Simulation summary

In2Ti5Hf3 [C2] by DFT (PBEsol) → longitudinal speed of sound in a polycrystal 4.364 km/s, transverse speed of sound in a polycrystal 2.159 km/s, elastic Debye temperature 270.1 K
RuScK2O6 [Fm-3m] by PET-OMAD-S (machine-learned potential) → longitudinal speed of sound in a polycrystal 7.571 km/s, transverse speed of sound in a polycrystal 4.329 km/s, elastic Debye temperature 618.2 K
AlInPSb [P222_1] by HSEsol → longitudinal speed of sound in a polycrystal 4.911 km/s, transverse speed of sound in a polycrystal 2.709 km/s, elastic Debye temperature 301.3 K
NiCo4Pd [P2/m] by DFT (PBEsol) → longitudinal speed of sound in a polycrystal 6.203 km/s, transverse speed of sound in a polycrystal 3.369 km/s, elastic Debye temperature 500.1 K
YScPdCu [F-43m] by SevenNet-0 (machine-learned potential) → longitudinal speed of sound in a polycrystal 3.978 km/s, transverse speed of sound in a polycrystal 1.413 km/s, elastic Debye temperature 176.8 K
NbTl2FrSe2S2 [Fmm2] by DFT (PBEsol) → longitudinal speed of sound in a polycrystal 2.241 km/s, transverse speed of sound in a polycrystal 1.089 km/s, elastic Debye temperature 115.3 K
Lu3MgO [Pm-3m] by DFT (PBEsol) → longitudinal speed of sound in a polycrystal 4.110 km/s, transverse speed of sound in a polycrystal 2.464 km/s, elastic Debye temperature 298.2 K
Pd7Te [Fm-3m] by PET-MAD-S 1.6 (machine-learned potential) → longitudinal speed of sound in a polycrystal 4.134 km/s, transverse speed of sound in a polycrystal 1.610 km/s, elastic Debye temperature 217.1 K
Ni5In [Cmmm] by DFT (PBEsol) → longitudinal speed of sound in a polycrystal 5.516 km/s, transverse speed of sound in a polycrystal 2.794 km/s, elastic Debye temperature 410.1 K
Pd3PtSi8 [Pm-3m] by SevenNet-0 (machine-learned potential) → longitudinal speed of sound in a polycrystal 4.874 km/s, transverse speed of sound in a polycrystal 1.774 km/s, elastic Debye temperature 235.5 K
InCu4La [F-43m] by vdW-DF3-opt1 → longitudinal speed of sound in a polycrystal 4.289 km/s, transverse speed of sound in a polycrystal 2.152 km/s, elastic Debye temperature 283.6 K
AlGaBP3 [C222_1] by DFT (PBEsol) → longitudinal speed of sound in a polycrystal 7.703 km/s, transverse speed of sound in a polycrystal 4.536 km/s, elastic Debye temperature 583.4 K
Hf2RuPd [Fm-3m] by PET-OMat-S (machine-learned potential) → longitudinal speed of sound in a polycrystal 4.090 km/s, transverse speed of sound in a polycrystal 1.690 km/s, elastic Debye temperature 218.5 K
ScYSrTe4 [P2/m] by DFT (PBEsol) → longitudinal speed of sound in a polycrystal 3.502 km/s, transverse speed of sound in a polycrystal 2.013 km/s, elastic Debye temperature 204.3 K
PbCoNb [F-43m] by PET-OMat-S (machine-learned potential) → longitudinal speed of sound in a polycrystal 4.360 km/s, transverse speed of sound in a polycrystal 2.262 km/s, elastic Debye temperature 284.4 K
Bi3Sr6I2Br [C2/m] by HISS → longitudinal speed of sound in a polycrystal 2.770 km/s, transverse speed of sound in a polycrystal 1.577 km/s, elastic Debye temperature 152.2 K